Calculated properties

1. SiOCH model surface of methylated a-SiO₂ (2.8 Si-CH₃/nm², 1.4 OH/nm²), reaction [C4H9O3P]H* + RuCp2 → [C4H9O3P]Ru(C5H5)* + CpH (RuCp2 = bis(cyclopentadienyl)ruthenium) at a full inhibitor layer of butylphosphonic acid (bound by BuPO3H2 + OH* → PC4H10O3* + H2O; 0.7 per nm²), 1.45 nm² of surface per supercell: r2SCAN+rVV10 (remark: one patch of a glass that a learned potential made; the slab may have a lower form) interatomic distance between the reacting hydrogen and carbon atoms at the transition state 1.38 Å, interatomic distance between the reacting ruthenium and oxygen atoms at the transition state 2.21 Å, interatomic distance between the reacting oxygen and hydrogen atoms at the transition state 1.21 Å, reacting Ru-C distance at the transition state, shortest of 5 2.13 Å, r_TS(Ru–C), longest of 5 reacting contacts 3.08 Å